Ti5C4As [P63/mmc] by DFT (r2SCAN) -> net spin moment 0.00 μB/atom
hexagonal Lu$_2$O$_2$S [P6$_3$/mmc] by DFT (r2SCAN) -> net spin moment 0.00 μB/atom
trigonal Ni$_5$MnO$_6$ [P$\bar{3}$m1] by r2SCAN+U -> net spin moment 0.00 μB/atom
tetragonal Hf$_2$Sb [P4/nmm] by DFT-PBEsol -> net spin moment 0.00 μB/atom
tetragonal Bi$_2$GeO$_4$(SO$_4$) [I$\bar{4}$] by hybrid DFT (HSE06) -> net spin moment 0.00 μB/atom
triclinic MgMo$_3$Se$_4$ [P1] by DFT (r2SCAN) -> net spin moment 0.00 μB/atom
rhombohedral Sr$_4$RuO$_6$ [R$\bar{3}$c] by r2SCANh -> net spin moment 0.00 μB/atom
orthorhombic Ti$_3$VO$_8$ [C222] by r2SCAN+U (remark: the magnetic order is undecided) -> net spin moment 0.08 μB/atom
trigonal GaCrSe$_3$ [P31c] by r2SCAN+rVV10 (remark: the magnetic order is undecided) -> net spin moment 0.60 μB/atom
monoclinic KNaLiTlF$_6$ [P2$_1$] by DFT (r2SCAN) -> net spin moment 0.00 μB/atom
trigonal Sr$_{18}$Zn$_{35}$Si$_3$P$_{34}$ [P3m1] by LAK -> net spin moment 0.00 μB/atom
tetragonal Ta$_3$NbRe$_4$ [I4/mmm] by DFT (r2SCAN) -> net spin moment 0.00 μB/atom